First-principles data

Compound	System	Method	Remark	Adsorption energy (negative if bound) [eV]
C₂H₆ adsorbed on α-quartz SiO₂(0001) with 9.7 × 10¹⁴ geminal silanols per cm²	molecular adsorbate, areal density 0.70 nm⁻²	r2SCAN+rVV10	this method missed its lab check	-0.23